First-principles data

Task: estimate the MACE-MPA-0 (machine-learned potential) result for SnCoSi (P2₁/m, No. 11).
Answer: formation enthalpy -0.20 eV per atom

Q: What does DFT-HSE06 give for InAuS₂ (Pmn2₁, No. 31) (remark: doubtful: it includes the strain energy of another functional's geometry)?
A: The formation enthalpy is -0.34 eV per atom.

Q: What does DFT-HSE06 give for Na₆OTe₂ (P3̄m1, No. 164)?
A: The formation enthalpy is -1.08 eV per atom.

Q: What does rSCAN give for AlCu₂Ta (P4mm, No. 99)?
A: The formation enthalpy is -0.14 eV per atom.

Q: What does r2SCAN+SOC give for Hg3MgSeTe3 (Pmm2)?
A: The formation enthalpy is -0.43 eV per atom.

Q: What does PET-OMAD-S+D3(BJ) (machine-learned potential) give for MgHg2Zn3Se6 (P3m1)?
A: The formation enthalpy is -0.51 eV per atom.

Q: What does DFT-r2SCAN give for Zr₂Sc₃LaMg₂O₂ (Fmmm, No. 69)?
A: The formation enthalpy is -1.23 eV per atom.

Task: estimate the DFT (LDA) result for AlGa₇N₄P₄ (P3m1, No. 156) (remark: doubtful: it includes the strain energy of another functional's geometry).
Answer: formation enthalpy -0.44 eV per atom

Q: What does optB88-vdW give for Mo₈Ta (I4/mmm, No. 139) (remark: doubtful: it includes the strain energy of another functional's geometry)?
A: The formation enthalpy is -0.06 eV per atom.

Q: What does r2SCAN+rVV10 give for Ga2Se2Te (R-3m)?
A: The formation enthalpy is -0.41 eV per atom.

Task: estimate the DFT-r2SCAN result for Ca2La4Hf2ON (I4/mmm).
Answer: formation enthalpy -0.61 eV per atom

Task: estimate the DFT (LDA) result for Al₄InPt₅ (P4/mmm, No. 123) (remark: doubtful: it includes the strain energy of another functional's geometry).
Answer: formation enthalpy -0.84 eV per atom

Q: What does DFT-PBEsol give for CdSnSeTe (P4mm, No. 99)?
A: The formation enthalpy is -0.36 eV per atom.

Task: estimate the DFT-r2SCAN result for SnTaCu (P6₃/mmc, No. 194).
Answer: formation enthalpy 0.16 eV per atom

Q: What does DFT-r2SCAN give for Ga₆AuLa (P4/mmm, No. 123)?
A: The formation enthalpy is -0.47 eV per atom.

Task: estimate the DFT-r2SCAN result for Hf2Ga (I4/mcm).
Answer: formation enthalpy -0.47 eV per atom

Q: What does DFT-r2SCAN give for Mg₂Ge₂As₃P (C2, No. 5)?
A: The formation enthalpy is -0.37 eV per atom.

Q: What does AM05 give for Pb₃SiO₆ (R3̄, No. 148)?
A: The formation enthalpy is -1.35 eV per atom.

Q: What does DFT (LDA) give for TeAsF (P3m1)?
A: The formation enthalpy is -0.90 eV per atom.

Task: estimate the DFT-r2SCAN result for monoclinic BiBa₂SbO₆.
Answer: formation enthalpy -2.24 eV per atom

Task: estimate the DFT-PBEsol result for Zn₅HgS₃Te₃ (P3m1, No. 156).
Answer: formation enthalpy -0.44 eV per atom

Q: What does DFT-HSE06 give for Sc3C (P63/mcm) (remark: doubtful: it includes the strain energy of another functional's geometry)?
A: The formation enthalpy is -0.33 eV per atom.

Q: What does DFT-r2SCAN give for GaHg₂KTe₄ (I4̄2m, No. 121)?
A: The formation enthalpy is -0.44 eV per atom.

Q: What does MS2 give for ScGeSe₃ (R3̄, No. 148) (remark: doubtful: it includes the strain energy of another functional's geometry)?
A: The formation enthalpy is -1.05 eV per atom.